When orthorhombic NiCo₄Rh₂ [Imm2] (-2.4% biaxial strain in the (100) plane, other dimensions held) is calculated with DFT-PBE, the mean nearest-neighbour distance is 2.408 Å, the shortest Ni nearest-neighbour distance is 2.385 Å and the first-shell Ni bond distance (max.) is 2.713 Å.
We ran PBE+D3(BJ) on PbMgSe2 [P-6m2] (on the lattice of PbCdSe2) and found that its mean nearest-neighbour distance is 2.671 Å and its average nearest-neighbor distance at the 3-coordinate Mg site is 2.522 Å.